At the HSE06 level, a (100) slab of barium calcium zinc phosphide BaCaZnP₂ in Cmc2₁, No. 36 (t_film = 6.3 Å) shows an ionization potential of 3.85 eV.
At the HSE06 level, the (10-11) surface of Y2Se3 in R-3c (8.8 Å film) shows an ionization potential of 7.01 eV.
According to HSE06, AsLaS(010) in Pnma, No. 62 (t_film = 7.9 Å) has an ionization potential of 4.62 eV.
At the MS1 level, the (100) surface of MgSnN2 in Pna21 (5.9 Å film) shows an ionization potential of 4.91 eV.
According to HSE06, a (110) slab of cesium antimonide Cs₂Sb in Pnma, No. 62 (t_film = 8.8 Å) has an ionization potential of 1.41 eV.
According to HSE06, a (0001) slab of neptunium bromide NpBr₃ in P6₃/m, No. 176 (t_film = 4.4 Å) has an ionization potential of 6.54 eV.
According to HSE12s, scheelite-type GdO₄V(001) (t_film = 8.5 Å) has an ionization potential of 8.53 eV.
According to HSE06, HfLaO₆Sb(112̄0) in P312, No. 149 (t_film = 5.4 Å) has an ionization potential of 7.70 eV.